{"compound": "interstitial oxygen impurity in an asymmetric Σ75 coincidence boundary of fcc iridium, (3 -4 0)/(2 -11 10), 52.2°", "system": "site 68 of 132, sorted from most to least stable with an ML potential, 0.9 solute atoms nm⁻²", "method": "r2SCAN", "remark": "not checked against measurements", "segregation energy vs. lowest-energy bulk site in Ir (E_seg < 0: bound) [eV]": -0.59}